gaseous Ni(OH)(dmap)⁻ (doublet, anion of: (1-dimethylamino-2-propoxo)(hydroxo)nickel) was studied in ωB97X-D3(BJ), where its Hirshfeld charge on Ni equals -0.04 e, its total Hirshfeld charge on the hydroxido ligand equals -0.46 e, its Hirshfeld charge on the 1-dimethylamino-2-propoxo ligand equals -0.51 e, its unpaired spin population on nickel from Hirshfeld analysis equals 0.94, its Hirshfeld spin population of the OH ligand equals 0.02 and its Hirshfeld spin population on the 1-dimethylamino-2-propoxo ligand equals 0.04.